DFT results

Within scalar-relativistic CCSD(T), an isolated O⁰–I⁰ atom pair (lowest electronic state found, head-on collision, by centre-of-mass energy) (remark: not checked against measurements) is found to have an apsis of the collision at 1 eV of 1.509 Å, an apsis of the collision at 3 eV of 1.447 Å, an apsis of the collision at 10 eV of 1.322 Å, an apsis of the collision at 30 eV of 1.156 Å, an apsis of the collision at 100 eV of 0.933 Å and an apsis of the collision at 300 eV of 0.695 Å. an isolated C⁰–Cd⁰ atom pair (lowest electronic state found, head-on collision, by centre-of-mass energy) was studied in scalar-relativistic CCSD(T) (remark: not checked against measurements), where its apsis of the collision at 1 eV equals 1.699 Å, its apsis of the collision at 3 eV equals 1.558 Å, its apsis of the collision at 10 eV equals 1.338 Å, its apsis of the collision at 30 eV equals 1.094 Å, its apsis of the collision at 100 eV equals 0.831 Å and its apsis of the collision at 300 eV equals 0.625 Å. Within scalar-relativistic Hartree-Fock, an isolated Ca⁰–Rh⁰ atom pair (lowest electronic state found, head-on collision, by centre-of-mass energy) (remark: not checked against measurements) is found to have an apsis of the collision at 3 eV of 1.897 Å, an apsis of the collision at 10 eV of 1.543 Å, an apsis of the collision at 30 eV of 1.294 Å, an apsis of the collision at 100 eV of 1.029 Å, an apsis of the collision at 300 eV of 0.807 Å and an apsis of the collision at 1000 eV of 0.583 Å. an isolated N⁰–Ta⁰ atom pair (lowest electronic state found, head-on collision, by centre-of-mass energy) was studied in scalar-relativistic MP2 (remark: not checked against measurements), where its apsis of the collision at 1000 eV equals 0.4567 Å and its apsis of the collision at 3000 eV equals 0.3079 Å. Within scalar-relativistic Hartree-Fock, an isolated pair of neutral Ne and Ru atoms (lowest electronic state found, head-on collision, by centre-of-mass energy) (remark: not checked against measurements) is found to have an apsis of the collision at 1 eV of 2.131 Å, an apsis of the collision at 3 eV of 1.804 Å, an apsis of the collision at 10 eV of 1.492 Å, an apsis of the collision at 30 eV of 1.212 Å, an apsis of the collision at 100 eV of 0.921 Å and an apsis of the collision at 300 eV of 0.683 Å. an isolated pair of neutral Hf and Pb atoms (lowest electronic state found, head-on collision, by centre-of-mass energy) was studied in scalar-relativistic ωB97M-V (remark: not checked against measurements), where its apsis of the collision at 300 eV equals 1.026 Å, its apsis of the collision at 1000 eV equals 0.780 Å and its apsis of the collision at 3000 eV equals 0.589 Å. Within scalar-relativistic Hartree-Fock, an isolated S⁰–Ar⁰ atom pair (lowest electronic state found, head-on collision, by centre-of-mass energy) (remark: not checked against measurements) is found to have an apsis of the collision at 1 eV of 2.470 Å, an apsis of the collision at 3 eV of 2.001 Å, an apsis of the collision at 10 eV of 1.516 Å, an apsis of the collision at 30 eV of 1.241 Å, an apsis of the collision at 100 eV of 0.966 Å and an apsis of the collision at 300 eV of 0.688 Å. an isolated Na⁰–Ge⁰ atom pair (lowest electronic state found, head-on collision, by centre-of-mass energy) was studied in scalar-relativistic ωB97M-V (remark: not checked against measurements), where its apsis of the collision at 1 eV equals 1.943 Å, its apsis of the collision at 3 eV equals 1.762 Å, its apsis of the collision at 10 eV equals 1.451 Å, its apsis of the collision at 30 eV equals 1.148 Å, its apsis of the collision at 100 eV equals 0.881 Å and its apsis of the collision at 300 eV equals 0.665 Å. Within scalar-relativistic CCSD(T), an isolated pair of neutral Mg and Pb atoms (lowest electronic state found, head-on collision, by centre-of-mass energy) (remark: not checked against measurements; lacks spin-orbit coupling, which matters here) is found to have an apsis of the collision at 1 eV of 2.145 Å, an apsis of the collision at 3 eV of 1.955 Å, an apsis of the collision at 10 eV of 1.660 Å, an apsis of the collision at 30 eV of 1.361 Å and an apsis of the collision at 100 eV of 1.061 Å. Within scalar-relativistic CCSD(T), an isolated Kr⁰–Rb⁰ atom pair (lowest electronic state found, head-on collision, by centre-of-mass energy) (remark: not checked against measurements) is found to have an apsis of the collision at 1000 eV of 0.627 Å and an apsis of the collision at 3000 eV of 0.4431 Å. an isolated pair of neutral V and Ni atoms (lowest electronic state found, head-on collision, by centre-of-mass energy) was studied in scalar-relativistic PBE0 (remark: not checked against measurements), where its apsis of the collision at 1000 eV equals 0.513 Å and its apsis of the collision at 3000 eV equals 0.3542 Å. an isolated Cu⁰–Pb⁰ atom pair (lowest electronic state found, head-on collision, by centre-of-mass energy) was studied in scalar-relativistic PBE0 (remark: not checked against measurements), where its apsis of the collision at 1000 eV equals 0.672 Å and its apsis of the collision at 3000 eV equals 0.4951 Å.